Task: estimate the HSE06 hybrid DFT result for N on O's site next to interstitial H in Si2N2O (Cmc21) (in its lowest form at each charge) (remark: not checked against measurements).
Answer: change in formation energy at a hydrostatic volume change of -1.5% (charge 0) 9 meV, change in formation energy at a hydrostatic volume change of +1.5% (charge 0) -12 meV, change in formation energy at -2% biaxial strain in the (001) plane (charge 0) 62 meV, change in formation energy at +2% biaxial strain in the (001) plane (charge 0) -92 meV, change in formation energy at -1% strain under uniaxial stress along [100] (charge 0) 39 meV and change in formation energy at +1% strain under uniaxial stress along [100] (charge 0) -39 meV

Q: What does HSE06 hybrid DFT give for a defect pair of substitutional tantalum on the hafnium site and substitutional lanthanum on the hafnium site (Ta_Hf–La_Hf) in HfO₂ (#29) (lowest-energy structure taken separately for each charge) (remark: the supercell may bias an open shell's anisotropy; not checked against measurements)?
A: The change in formation energy at a hydrostatic volume change of -1.5% (charge -3, Fermi level at the valence band top) is 374 meV, the change in formation energy at a hydrostatic volume change of +1.5% (charge -3, Fermi level at the valence band top) is -356 meV, the change in formation energy at -2% biaxial strain in the (001) plane (charge -3, Fermi level at the valence band top) is 298 meV, the change in formation energy at +2% biaxial strain in the (001) plane (charge -3, Fermi level at the valence band top) is -376 meV, the change in formation energy at -1% strain under uniaxial stress along [100] (charge -3, Fermi level at the valence band top) is 24 meV and the change in formation energy at +1% strain under uniaxial stress along [100] (charge -3, Fermi level at the valence band top) is -26 meV.

Task: estimate the HSE06 hybrid DFT result for Pt on Si's site next to Sn on Si's site in diamond cubic Si (Fd-3m) (in its lowest form at each charge) (remark: the spin is unsure).
Answer: change in formation energy at a hydrostatic volume change of -1.5% (charge 0) 83 meV, change in formation energy at a hydrostatic volume change of +1.5% (charge 0) -82 meV, change in formation energy at -2% biaxial strain in the (001) plane in the most favourable orientation (charge 0) -137 meV, change in formation energy at +2% biaxial strain in the (001) plane in the most favourable orientation (charge 0) -303 meV, change in formation energy at -1% strain under uniaxial stress along [110] in the most favourable orientation (charge 0) -29 meV and change in formation energy at +1% strain under uniaxial stress along [110] in the most favourable orientation (charge 0) -162 meV

Q: What does HSE06 hybrid DFT give for Be on Si's site next to P on Si's site in 4H-SiC (P63mc) (in its lowest form at each charge) (remark: not checked against measurements)?
A: The change in formation energy at a hydrostatic volume change of -1.5% (charge 0) is -69 meV, the change in formation energy at a hydrostatic volume change of +1.5% (charge 0) is 61 meV, the change in formation energy at -2% biaxial strain in the (001) plane (charge 0) is -245 meV, the change in formation energy at +2% biaxial strain in the (001) plane (charge 0) is 132 meV, the change in formation energy at -1% strain under uniaxial stress along [100] in the most favourable orientation (charge 0) is -57 meV and the change in formation energy at +1% strain under uniaxial stress along [100] in the most favourable orientation (charge 0) is 20 meV.

Task: estimate the HSE06 hybrid DFT result for Zr on Ga's site next to a vacancy of Ga in beta-Ga2O3 (C2/m) (in its lowest form at each charge) (remark: not checked against measurements).
Answer: change in formation energy at a hydrostatic volume change of -1.5% (charge -2, Fermi level at the valence band top) 156 meV, change in formation energy at a hydrostatic volume change of +1.5% (charge -2, Fermi level at the valence band top) -169 meV, change in formation energy at -2% biaxial strain in the (001) plane (charge -2, Fermi level at the valence band top) 60 meV, change in formation energy at +2% biaxial strain in the (001) plane (charge -2, Fermi level at the valence band top) -399 meV, change in formation energy at -1% strain under uniaxial stress along [100] (charge -2, Fermi level at the valence band top) 81 meV and change in formation energy at +1% strain under uniaxial stress along [100] (charge -2, Fermi level at the valence band top) -95 meV

Q: What does HSE06 hybrid DFT give for Ga on Si's site next to Mg on Si's site in α-quartz SiO2 (P3221) (in its lowest form at each charge) (remark: the supercell may bias an open shell's anisotropy; not checked against measurements)?
A: The change in formation energy at a hydrostatic volume change of -1.5% (charge 0) is 25 meV, the change in formation energy at a hydrostatic volume change of +1.5% (charge 0) is -19 meV, the change in formation energy at -2% biaxial strain in the (001) plane (charge 0) is 97 meV, the change in formation energy at +2% biaxial strain in the (001) plane (charge 0) is -74 meV, the change in formation energy at -1% strain under uniaxial stress along [100] in the most favourable orientation (charge 0) is -2 meV and the change in formation energy at +1% strain under uniaxial stress along [100] in the most favourable orientation (charge 0) is -37 meV.

Task: estimate the HSE06 hybrid DFT result for substitutional nickel on the tin site (Ni_Sn) in rutile SnO₂ (#136) (lowest-energy structure taken separately for each charge) (remark: not checked against measurements).
Answer: change in formation energy at a hydrostatic volume change of -1.5% (charge 0) -211 meV, change in formation energy at a hydrostatic volume change of +1.5% (charge 0) 197 meV, change in formation energy at -2% biaxial strain in the (001) plane (charge 0) -320 meV, change in formation energy at +2% biaxial strain in the (001) plane (charge 0) 255 meV, change in formation energy at -1% strain under uniaxial stress along [100] (charge 0) -30 meV and change in formation energy at +1% strain under uniaxial stress along [100] (charge 0) 30 meV

Task: estimate the HSE06 hybrid DFT result for C on Al's site next to a vacancy of Al in alpha-Al2O3 (R-3c) (in its lowest form at each charge) (remark: the spin is unsure; the supercell may bias an open shell's anisotropy; not checked against measurements).
Answer: change in formation energy at a hydrostatic volume change of -1.5% (charge 0) 117 meV, change in formation energy at a hydrostatic volume change of +1.5% (charge 0) -145 meV, change in formation energy at -2% biaxial strain in the (001) plane (charge 0) -183 meV, change in formation energy at +2% biaxial strain in the (001) plane (charge 0) -49 meV, change in formation energy at -1% strain under uniaxial stress along [100] in the most favourable orientation (charge 0) -33 meV and change in formation energy at +1% strain under uniaxial stress along [100] in the most favourable orientation (charge 0) -8 meV